DFT results

| formula | functional | remark | result |
|---|---|---|---|
| IrAs3 (100)/Ca2PI (10-14) heterostructure | r2SCAN+rVV10 with HSE06 band edges | - | valence band discontinuity ΔEv (positive if higher in IrAs3) 1.20 eV; conduction band discontinuity ΔEc (positive if higher in IrAs3) -0.39 eV |
| F-43m AlAs(100) on I-4 ZnIn2Te4(100) | r2SCAN+rVV10 with HSE06 band edges | - | valence band discontinuity ΔEv (positive if higher in AlAs) -0.21 eV; conduction band discontinuity ΔEc (positive if higher in AlAs) 0.33 eV |
| InGaO3 (0001)/CsS (011) heterostructure | r2SCAN+rVV10 with HSE06 band edges | - | valence band discontinuity ΔEv (positive if higher in InGaO3) -2.66 eV; conduction band discontinuity ΔEc (positive if higher in InGaO3) -2.07 eV |
| AgI (110)/HfSiO4 (101) heterostructure | r2SCAN+rVV10 with HSE06 band edges | - | valence band discontinuity ΔEv (positive if higher in AgI) 1.80 eV; conduction band discontinuity ΔEc (positive if higher in AgI) -3.22 eV |
| LaVO4 (010)/InSe (0001) [P-6m2] heterostructure | r2SCAN+rVV10 with HSE06 band edges | - | valence band discontinuity ΔEv (positive if higher in LaVO4) -2.38 eV; conduction band discontinuity ΔEc (positive if higher in LaVO4) 1.64 eV |
| SiO2 (001) [P41212]/MgS (100) heterostructure | r2SCAN+rVV10 with HSE06 band edges | - | valence band discontinuity ΔEv (positive if higher in SiO2) -2.68 eV; conduction band discontinuity ΔEc (positive if higher in SiO2) 1.04 eV |
| Fdd2 PtF4(100) on Fm-3m Li2O(111) | r2SCAN+rVV10 with HSE06 band edges | - | valence band discontinuity ΔEv (positive if higher in PtF4) -1.00 eV; conduction band discontinuity ΔEc (positive if higher in PtF4) -4.37 eV |
| BeSe (110)/cubic ZnS (110) heterostructure | r2SCAN+rVV10 with HSE06 band edges | - | valence band discontinuity ΔEv (positive if higher in BeSe) 0.41 eV |
| InGaO3 (0001)/BaAl2Te4 (100) heterostructure | r2SCAN+rVV10 with HSE06 band edges | - | valence band discontinuity ΔEv (positive if higher in InGaO3) -2.75 eV; conduction band discontinuity ΔEc (positive if higher in InGaO3) -1.46 eV |
| cubic La2O3 (110)/rhombohedral BaTiO3 (11-20) heterostructure | r2SCAN+rVV10 with HSE06 band edges | - | valence band discontinuity ΔEv (positive if higher in La2O3) 0.34 eV; conduction band discontinuity ΔEc (positive if higher in La2O3) 1.58 eV |
| CdSnP2 (100)/CdSnAs2 (100) heterostructure, fit 2 | r2SCAN+rVV10 with HSE06 band edges | not checked against measurements | valence band discontinuity ΔEv (positive if higher in CdSnP2) -0.44 eV; conduction band discontinuity ΔEc (positive if higher in CdSnP2) 0.57 eV |
| Ba2NF (10-14)/SrO (100) heterostructure | r2SCAN+rVV10 with HSE06 band edges | - | valence band discontinuity ΔEv (positive if higher in Ba2NF) 2.14 eV; conduction band discontinuity ΔEc (positive if higher in Ba2NF) -0.79 eV |
| Amm2 BaTiO3(100) on Cmcm Sr3Sn2O7(100) | r2SCAN+rVV10 with HSE06 band edges | - | valence band discontinuity ΔEv (positive if higher in BaTiO3) 0.33 eV; conduction band discontinuity ΔEc (positive if higher in BaTiO3) -0.28 eV |
| F-43m InP(110) on I-42d ZnSnAs2(110) | r2SCAN+rVV10 | not checked against measurements | valence band discontinuity ΔEv (positive if higher in InP) -0.48 eV; conduction band discontinuity ΔEc (positive if higher in InP) 0.29 eV |
| CuAlTe2 (110)/InAs (110) heterostructure, fit 3 | r2SCAN+rVV10 | this method missed its lab check | valence band discontinuity ΔEv (positive if higher in CuAlTe2) 0.25 eV; conduction band discontinuity ΔEc (positive if higher in CuAlTe2) 1.79 eV |
| Sr2In2O5 (100)/GaSb (100) heterostructure | r2SCAN+rVV10 with HSE06 band edges | - | valence band discontinuity ΔEv (positive if higher in Sr2In2O5) -1.30 eV; conduction band discontinuity ΔEc (positive if higher in Sr2In2O5) 0.39 eV |